Computed values

| formula | space group | system | functional | result |
|---|---|---|---|---|
| CaO6Sc2Zr | R3 | - | GGA-PBEsol | lowest optical phonon frequency at Γ (imaginary shown as negative) 172.7 cm⁻¹; average high-frequency dielectric constant 4.558; isotropically averaged refractive index n(λ → ∞) 2.135; signed birefringence (nε − nω) -0.073 |
| F2Ga2MoO8W | P-4m2 | -1.6% uniaxial strain along [100] | HSE06 | lowest optical phonon frequency at Γ (imaginary shown as negative) -63.26 cm⁻¹ |
| Ag2Cu2LaLuZn6 | Imm2 | +1.6% biaxial strain in the (010) plane, other dimensions held | SevenNet-l3i5 (machine-learned potential) | lowest optical phonon frequency at Γ (imaginary shown as negative) 36.32 cm⁻¹ |
| CrRu2Zn | Fm-3m | at 10 GPa | PET-MAD-S 1.6 (machine-learned potential) | lowest optical phonon frequency at Γ (imaginary shown as negative) 152.1 cm⁻¹ |